DFT results

Calculations on GeMnNV2 in I4/mcm with DFT-PBEsol yield a crystallographic density D_x of 7.042 g/cc, an average nearest-neighbour interatomic distance of 2.061 Å, a lattice parameter along the a axis of 5.348 Å, a length of lattice vector c of 8.030 Å and an average distance between V and its 2 nearest neighbours of 1.932 Å.

With r2SCAN+D3(BJ), we obtain for AlInSe2 in Cm a crystallographic density D_x of 4.607 g/cc, an average nearest-neighbour interatomic distance of 2.466 Å, a lattice parameter along the a axis of 16.88 Å, a cell parameter along the b axis of 3.852 Å, a length of lattice vector c of 6.704 Å and a lattice parameter β (conventional cell) of 97.62 deg.